formula; space group; functional; reflectivity for light of wavelength 450 nm [%]; reflectivity for light of wavelength 550 nm [%]; reflectivity for light of wavelength 633 nm [%]; reflectivity for light of wavelength 650 nm [%]
Ca5Al9; R-3m; DFT-r2SCAN; 60; 58; 56; 56
CeNi4Al; No. 65; DFT-r2SCAN; 57; 60; 63; 64
NbRu4Ga3; Pmmm; DFT-r2SCAN; 53; 51; 49; 49
La8Sb3Te4Se; No. 166; r2SCAN+rVV10; 30; 26; 24; 23